Computed values

| Crystal | System | Functional | Remark | Result |
|---|---|---|---|---|
| pristine TiN(100) | N atom (bonded to 2 C and Si, and to Ti of the surface; one of 2 alike) of intact adsorbed SiH(NMe2)3, adsorbed at a surface density of 0.86 × 10¹⁴ per cm² | RPBE ΔSCF on r²SCAN+rVV10 geometries | its lab check passed, but had no case like this; the hole is probably overscreened in this small cell | BE(N 1s) relative to the Fermi edge with single-line experimental calibration 399.48 eV; ΔEB(N 1s) relative to the substrate line 2.26 eV |
| β-Si3N4(0001) slab terminated by 6.0 NH2 and 6.0 NH per square nanometer of surface | N atom (in CH5InN; bonded to 2 H and In; accepting 2 H bonds from N) of the adsorbed product of the step N-InMe2* + NH3 → N-InMe(NH2)* + CH4 (earlier: InMe3 binds at N-H and loses Me as CH4), adsorbed at a surface density of 0.67 × 10¹⁴ per cm² | HSE06 ΔSCF on r²SCAN+rVV10 geometries | its lab check passed, but had no case like this; the product may have lower forms | N 1s core-level binding energy (CLBE, from the surface's pre-adsorption vacuum level, aligned to one measured peak) 401.65 eV; ΔEB(N 1s) relative to the substrate line 1.21 eV |
| Si(100)-(2×1):H with H–Si–Si–H dimers | N atom (in FN; bonded to F, and to 2 Si of the surface) of reacted NF3 (split into FN (on Si) and 2 × F (on Si)), adsorbed at a surface density of 0.85 × 10¹⁴ per cm² | PBEsol ΔSCF on r²SCAN+rVV10 geometries | other products may be lower; less sure, as electrons probably drifted into a level that the hole pulls down | N 1s core-level binding energy (CLBE, from the surface's pre-adsorption vacuum level, aligned to one measured peak) 403.79 eV |
| α-cristobalite SiO2(101) with 4.9 single silanols per nm² | N atom (in C4H12NO3Si; bonded to 2 C and Si; accepting an H bond from O) of the adsorbed product of the step O-SiMe2(NMe2)* + O3 → O-SiMe(NMe2)(CH2-OOOH)* (earlier: SiMe2(NMe2)2 binds at O-H and loses NMe2 as HNMe2), coverage 0.61 per nm² | HSE06 ΔSCF on r²SCAN+rVV10 geometries | its lab check passed, but had no case like this; the product may have lower forms | N 1s core-level binding energy (CLBE, from the surface's pre-adsorption vacuum level, aligned to one measured peak) 404.56 eV |
| pristine AlN(10-10) | N atom (bonded to 2 C and Si, and to Al of the surface; one of 2 alike) of intact adsorbed SiMe2(NMe2)2, adsorbed at a surface density of 1.08 × 10¹⁴ per cm² | r²SCAN ΔSCF on r²SCAN+rVV10 geometries | its lab check passed, but had no case like this; at best metastable, as a reacted form is lower | N 1s core-level binding energy (CLBE, from the surface's pre-adsorption vacuum level, aligned to one measured peak) 405.45 eV; ΔEB(N 1s) relative to the substrate line 4.34 eV; initial-state part of BE(N 1s) − BE(substrate N 1s) 3.74 eV; final-state relaxation term in BE(N 1s) − BE(substrate N 1s) 0.60 eV |
| hydroxylated monoclinic HfO2(-111), with 2.3 terminal OH and 2.3 bridging OH per nm² | N atom (in C6H18HfN3; bonded to 2 C and Hf) of the adsorbed product of the step O-H* + HfCp(NMe2)3 → O-Hf(NMe2)3* + CpH, coverage 0.76 per nm² | PBEsol ΔSCF on r²SCAN+rVV10 geometries | its lab check passed, but had no case like this; the product may have lower forms | N 1s core-level binding energy (CLBE, from the surface's pre-adsorption vacuum level, aligned to one measured peak) 402.87 eV |
| bare Ru(0001) | N atom (in C6H18N3Ti; bonded to 2 C and Ti, and to Ru of the surface; one of 2 alike) of the adsorbed product of the step Ti(NMe2)4 → Ti(NMe2)3* + NMe2*, coverage 0.99 per nm² | r²SCAN ΔSCF on r²SCAN+rVV10 geometries | its lab check passed, but had no case like this; the product may have lower forms | BE(N 1s) relative to the Fermi edge with single-line experimental calibration 398.48 eV |